Computed values

RuCuAl4 (P4/mmm), neutral Ru-on-Al antisite, 24-atom cell, from the pure elements; DFT (r2SCAN); formation energy: 1.08 eV
(100) ordered In0.2Al0.8Sb surface (I-4), 19.7 Å thin film; HISS+SOC; calculated band-gap energy: 0.96 eV
Pb3Cd2S5 (C2/m), neutral V_S defect (site 2 of 3), 30 atoms per supercell; TPSSh; calculated ε(lowest unoccupied) − ε(highest occupied): 0.749 eV
Fe3PtNi4 (R-3m), neutral Fe vacancy, 32-atom cell, from the pure elements; hybrid DFT (HSE06) (remark: doubtful: it includes the strain energy of another functional's geometry); formation energy: 0.88 eV
PdAg3 (Pmmn); TASK; calculated band-gap energy: 0.00 eV
(110) YAgCu surface (I4mm), 10.0 Å thin film; DFT (r2SCAN); mean NN distance: 2.776 angstrom; height difference between the highest and lowest nuclei in the film: 7.849 angstrom; min. internuclear distance: 2.719 angstrom
In7GaP4As4 (R3m), neutral V_P defect (site 1 of 4), supercell size: 48 atoms, reference: pure elements; DFT (r2SCAN); formation energy: 2.98 eV
A15 Ti3Au, Pt_Ti defect, substitution level 1/24; hybrid DFT (HSE06); substitution energy E_sub: -1.40 eV
ScBi2SbSe6, Cl_Se defect (site 2 of 6) in a sheet, substitution level 1/24; DFT (r2SCAN) (remark: doubtful); E_vac − EF: 4.57 eV
ScNb2Si2 (P4/mbm); BEEF-vdW; density of electronic states g(E) within roughly 0.2 eV on either side of the Fermi level: 0.473 states/eV per atom
SrCuCrAs2 (I-4m2); DFT (PBEsol) (remark: without LO-TO splitting); highest optical phonon frequency at Γ: 268 cm^-1
Ga6P5Sb (P3m1), neutral Ga_P defect (site 1 of 5), 48 atoms per supercell; DFT (r2SCAN); average outward displacement of the defect's nearest neighbors: 0.013 angstrom; maximum change in position of a host atom: 0.061 angstrom
Nb6CN5 (P-6m2), O_N defect (site 2 of 3), substitution level 1/20; DFT (r2SCAN); unit-cell parameter a: 2.968 angstrom; unit-cell edge length c: 17.26 angstrom; doped-site bond distance d_avg, averaged over the 6 nearest neighbours: 2.261 angstrom; atomic volume change ΔΩ/Ω0: 0.127 %
Ba3La4O9 (R3), Lu_La defect (site 4 of 4), substitution level 1/8; hybrid DFT (HSE06); calculated maximum gap around the Fermi energy: 4.423 eV; calculated ε(lowest unoccupied) − ε(highest occupied): 4.423 eV
(100) GaAl2BN4 surface (I-4), 10.6 Å thin film; DFT (r2SCAN); mean NN distance: 1.700 angstrom; height difference between the highest and lowest nuclei in the film: 10.02 angstrom; min. internuclear distance: 1.510 angstrom
TiCu3Zn4 (P4/mmm), Li_Cu defect (site 3 of 3), substitution level 1/12; BEEF-vdW; density of electronic states g(E) within roughly 0.4 eV on either side of the Fermi level: 0.497 states/eV per atom